Computed values

When an O vacancy near the interface of orthorhombic HfO$_2$(100) on amorphous Al$_2$O$_3$ (0.1 Å into the orthorhombic HfO2 from interface 2, at a site bonded to 1 Al + 2 Hf, Fermi level at the VBM of orthorhombic HfO2, against O2 molecules) is calculated with HISS (remark: one site in one model; includes a wider rearrangement of the stack; not checked against measurements), the formation energy (q = -2) is 19.26 eV.
We ran r²SCAN+rVV10//rev-vdW-DF2 on SiHCl$_2$ on Si-terminated tetragonal WSi$_2$(112) in the presence of preadsorbed oxygen (12.9 × 10¹⁴ atoms/cm²) (lateral cell area: 1.24 nm²) (remark: the same calculation in rev-vdW-DF2 missed its lab check on clean surfaces; the surface itself rearranges; may include a further rebuilding of the surface) and found that its E$_f$ [HCl(g)/SiH$_4$(g)/H$_2$(g) reference] is -2.03 eV.
We ran r²SCAN+rVV10//rev-vdW-DF2 on Al(C$_2$H$_5$)Cl adsorbed on θ-CuAl$_2$(101) (Al/Cu-terminated) (remark: the same calculation in rev-vdW-DF2 missed its lab check) and found that its formation energy referenced to solid Al and gas-phase CH$_4$, HCl and H$_2$ is -0.63 eV.
We ran HSE06 (relaxed in HSE06) on interstitial O in non-crystalline In-Zn oxide of metal ratio In:Zn = 1:3 (at a site where it sits at charge 0 as a peroxide ion, one O bonded to Zn at 1.98 and 2.00 Å, the other O to Zn at 1.99 Å and In at 2.14 Å, E$_F$ at the CBM, referenced to ½O$_2$) (remark: a learned potential made the glass; not checked against measurements, and a related check on crystals missed; one site in one model) and found that its defect formation energy, q = 0 is 0.80 eV.
We ran optB88-vdW//rev-vdW-DF2 on cyclo[CH2CH2CH2CH2CH2CH] adsorbed on Si/Ti-terminated Ti5Si3(0001) (remark: the same calculation in rev-vdW-DF2 missed its lab check; the program warned about an electronic state) and found that its reaction energy of formation from gaseous CH$_4$ and gaseous H$_2$ is 2.79 eV.
When Al(N(CH3)2)(Me-amd) adsorbed on Al/Ru-terminated RuAl(110) (Me-amd: N,N'-dimethylacetamidinate) is calculated with optB88-vdW//rev-vdW-DF2 (remark: the same calculation in rev-vdW-DF2 missed its lab check), the formation energy referenced to solid Al and gas-phase CH$_4$, NH$_3$ and H$_2$ is 2.15 eV.
We ran r²SCAN+rVV10//rev-vdW-DF2 on Ni(NO) adsorbed on Al-terminated NiAl(100) (remark: the same calculation in rev-vdW-DF2 missed its lab check; some starts fell apart, so it may be short-lived) and found that its formation energy referenced to solid Ni and gas-phase NH$_3$, H$_2$O and H$_2$ is 1.70 eV.
We ran HSE06 on an interstitial H atom near the interface of a GeO$_2$ layer on Ge(111) (1.5 Å into the amorphous GeO2 from interface 1, bonded to 1 O at charge +1, bonded to 1 O at charge -1, Fermi level at the VBM of Ge, against H2 molecules) (remark: one site in one model; the H stays a proton, with its electrons on the stack's own atoms; not checked against measurements) and found that its formation energy (q = 0) is 0.29 eV and its formation energy (q = -1) is 0.91 eV.
When atomic H adsorbed on Si-terminated TaSi2(10-12) precovered with 3.9 N(CH3)2 per nm² (1.53 nm² cell) is calculated with optB88-vdW//rev-vdW-DF2 (remark: the same calculation in rev-vdW-DF2 missed its lab check on clean surfaces; the surface itself rearranges), the formation energy w.r.t. H$_2$ gas is -0.42 eV and the adsorption energy difference from the bare surface (positive if weaker) is -0.09 eV.
When CCCCC on the (001) face of Al/Cu-terminated η2-CuAl in the b < c < a setting is calculated with optB88-vdW//rev-vdW-DF2 (remark: the same calculation in rev-vdW-DF2 missed its lab check), the reaction energy of formation from gaseous CH$_4$ and gaseous H$_2$ is 8.97 eV.
When substitutional In on an Al site near the amorphous Al$_2$O$_3$/amorphous In$_3$GaZn$_2$O$_8$ interface (1.1 Å into the amorphous Al2O3 from interface 2, at a site bonded to 4 O, Fermi level at the VBM of amorphous In3GaZn2O8, against tetragonal In and fcc Al) is calculated with HISS (remark: one site in one model; a hybrid's energy for a metal is a doubtful reference; not checked against measurements), the formation energy (q = 0) is 3.84 eV.
We ran r²SCAN+rVV10 on a tungsten vacancy near the interface of amorphous HfO$_2$ on monolayer WS$_2$ (3.1 Å into the monolayer WS2 from interface 2, at a site bonded to 6 S, Fermi level at the VBM of monolayer WS2, against bcc W) (remark: one site in one model; the carrier is trapped on other atoms nearby; not checked against measurements) and found that its formation energy (q = -1) is 7.41 eV, its formation energy (q = -2) is 8.47 eV and its formation energy (q = -3) is 10.04 eV.
When a near-interface V_C at the polar faces of 4H-SiC under nitrided SiO$_2$ (6.4 Å into the 4H-SiC from interface 1, the Si face, (0001), of 4H-SiC against nitrided SiO2, at a site bonded to 4 Si, Fermi level at the VBM of 4H-SiC, against graphite) is calculated with HISS (remark: one site in one model; not checked against measurements), the formation energy (q = +2) is 1.37 eV, the formation energy (q = +1) is 3.15 eV, the formation energy (q = 0) is 5.01 eV, the formation energy (q = -1) is 8.15 eV and the formation energy (q = -2) is 11.44 eV.
When CH$_3$CHCH on the Al-terminated (10$\bar{1}$1) surface of Ni$_2$Al$_3$ is calculated with optB88-vdW//rev-vdW-DF2 (remark: the same calculation in rev-vdW-DF2 missed its lab check), the reaction energy of formation from gaseous CH$_4$ and gaseous H$_2$ is 1.98 eV.
We ran HSE06 on hydrogen interstitial (H_i) in a-In-Si-Zn-O with In:Si:Zn = 3:1:2 (mean over sites, E$_F$ = E$_{CBM}$, vs. ½H$_2$) (remark: a learned potential made the glass; not checked against measurements; some of its traps are shallow in r2SCAN, and may ionise in a larger cell) and found that its defect formation energy, q = -1 is 0.43 eV.
When an O vacancy near the interface of Si4O5N2 on Si(001) (4.8 Å into the amorphous Si4O5N2 from interface 2, at a site bonded to 2 Si, Fermi level at the VBM of Si, against O2 molecules) is calculated with HSE06 (remark: one site in one model; the carrier is trapped on other atoms nearby; its rebonding leaves an atom further out short of a bond; not checked against measurements), the formation energy (q = +1) is 6.29 eV.
We ran rev-vdW-DF2 on HCO adsorbed on Mo(321) precovered with 3.6 N(CH3)2 per nm² (1.11 nm² cell) (remark: this method missed its lab check on clean surfaces) and found that its E$_f$ [CH$_4$(g)/H$_2$O(g)/H$_2$(g) reference] is 0.33 eV and its adsorption energy difference from the bare surface (positive if weaker) is 0.14 eV.
We ran HISS on interstitial O near the interface of HfO2/SiO2 on Si(110) (4.1 Å into the amorphous HfO2 from interface 3, the second interface of SiO2 with HfO2, bonded to 2 Hf + 1 O at charge 0, bonded to 3 Hf at charge -2, Fermi level at the VBM of Si, against O2 molecules) (remark: one site in one model; the defect moves or rebonds away from this site; its depth differs with its charge; not checked against measurements) and found that its formation energy (q = -2) is -2.21 eV.
When oxygen interstitial near the interface between monoclinic HfO$_2$(001) and amorphous SiO$_2$ (0.1 Å into the monoclinic HfO2 from interface 1, bonded to 1 O at charge +2, bonded to 2 Si at charge -2, Fermi level at the VBM of monoclinic HfO2, against O2 molecules) is calculated with r2SCAN (remark: one site in one model; includes a wider rearrangement of the stack; not converged with the cell's size; its depth differs with its charge; not checked against measurements), the formation energy (q = -2) is 3.43 eV.
We ran optB88-vdW//rev-vdW-DF2 on CH$_3$NH* on Al-terminated D0₂₃ (tI16) ZrAl$_3$(110) (remark: the same calculation in rev-vdW-DF2 missed its lab check) and found that its E$_f$ [CH$_4$(g)/NH$_3$(g)/H$_2$(g) reference] is -0.67 eV.
We ran r2SCAN on an O vacancy near the interface of SiO2 on Si3N4 (model 2) (d = 5.4 Å from interface 1 into a-SiO$_2$, local coordination 2 × Si, E$_F$ = E$_V$ (a-Si$_3$N$_4$), μ ref. O$_2$ molecule) (remark: one site in one model; its rebonding leaves an atom further out short of a bond; not checked against measurements) and found that its formation energy (q = +2) is 6.04 eV.
We ran HISS on Ge_i near the HfO$_2$/SiO$_2$/Si$_{0.75}$Ge$_{0.25}$(001) interface (Si$_{0.75}$Ge$_{0.25}$ strained to Si) (2.3 Å into the amorphous SiO2 from interface 4, the lower (001) face of Si0.75Ge0.25 against SiO2, bonded to 3 O at charge +2, bonded to 1 H + 1 O + 1 Si at charge 0, Fermi level at the VBM of Si0.75Ge0.25, against Ge) (remark: one site in one model; the defect moves or rebonds away from this site; not checked against measurements) and found that its formation energy (q = 0) is 1.68 eV.
We ran r2SCAN on an O monovacancy near the interface of ZnO(11$\bar{2}$0) capped with amorphous Al$_2$O$_3$ (interface 2, 5.3 Å into a-Al$_2$O$_3$, site CN = 3 (Al), ε$_F$ at VBM of ZnO, μ set by the O$_2$ molecule) (remark: one site in one model; a nearby site is lower; a lower state of another sort isn't counted; not converged with the cell's size; a lower structure may be missing; not checked against measurements) and found that its formation energy (q = +2) is 1.19 eV.
We ran HSE06 (relaxed in HSE06) on interstitial F in amorphous In-Ga-Zn oxide (In:Ga:Zn = 1:4:1) (at a site where it rests at charge -1 as a fluoride ion, with F bonded to Ga at 1.83 Å, Zn at 2.46 Å, Fermi level at the conduction band minimum, against ½F2) (remark: a learned potential made the glass; not checked against measurements; one site in one model) and found that its defect formation energy, q = -1 is -3.98 eV.